Simulation summary

Within DFT-r2SCAN, an In atom (neighbours O at 2.08, 2.10, 2.17, 2.21 and 2.22 Å; nearest metal Zn at 2.92 Å; 1.98 Å from the defect) at an O vacancy (charge +1; the missing O was bonded to 3 In; nearest metals In at 2.0 Å, In at 2.0 Å, In at 2.3 Å, Zn at 3.4 Å and Zn at 3.5 Å) in amorphous In-Zn oxide (In:Zn = 5:1) (remark: a learned potential made the glass; it may ionize in a larger cell; this form is never the stable one in HSE06) is found to have a net s spin on the atom (in its PAW sphere) of 0.008 electrons, a net p spin on the atom (in its PAW sphere) of 0.005 electrons and a net d spin on the atom (in its PAW sphere) of 0.004 electrons.

Within HSE06 on r²SCAN geometries, a Zn atom (neighbours O at 1.95, 1.96 and 2.20 Å; nearest metal Zn at 2.72 Å; 1.81 Å from the defect) with the most spin in its sphere at an O vacancy (charge +1; the missing O was bonded to 1 Ga and 3 Zn; nearest metals Zn at 1.8 Å, Zn at 2.1 Å, Zn at 2.3 Å, Ga at 2.7 Å and Zn at 2.9 Å) in a-In–Ga–Zn–O with cation ratio In:Ga:Zn = 1:3:6 (remark: a learned potential made the glass; this form is never the stable one in HSE06) is found to have a net s spin on the atom (in its PAW sphere) of 0.085 electrons, a net p spin on the atom (in its PAW sphere) of 0.067 electrons and a net d spin on the atom (in its PAW sphere) of 0.004 electrons.

Within LAK on r²SCAN geometries, an O atom (neighbours Zn at 1.95 Å (which has 4 O), Zn at 2.09 Å (4 O), In at 2.15 Å (5 O), Zn at 2.16 Å (4 O); 2.66 Å from the defect) at interstitial H (charge 0; as H on metal; nearest metals Zn at 1.7 Å, Ga at 3.0 Å, Zn at 3.4 Å, In at 3.4 Å and In at 3.5 Å) in a-In–Ga–Zn–O with cation ratio In:Ga:Zn = 2:1:2 (remark: a learned potential made the glass; the structure isn't a minimum in HSE06; this form is never the stable one in HSE06) is found to have a net s spin on the atom (in its PAW sphere) of 0.006 electrons and a net p spin on the atom (in its PAW sphere) of 0.104 electrons.

A Zn atom (neighbours O at 1.89, 1.89, 1.97 and 2.27 Å; nearest metal Zn at 2.52 Å; 2.69 Å from the defect) at an O vacancy (charge +1; the missing O was bonded to 1 Ga and 3 Zn; nearest metals Ga at 1.7 Å, Zn at 1.9 Å, Zn at 2.2 Å, Zn at 2.7 Å and Zn at 3.3 Å) in non-crystalline Ga-Zn oxide of metal composition Ga:Zn = 1:5 was studied in DFT-r2SCAN (remark: a learned potential made the glass; the structure isn't a minimum in HSE06; this form is never the stable one in HSE06), where its net s spin on the atom (in its PAW sphere) equals -0.002 electrons, its net p spin on the atom (in its PAW sphere) equals -0.002 electrons and its net d spin on the atom (in its PAW sphere) equals 0.002 electrons.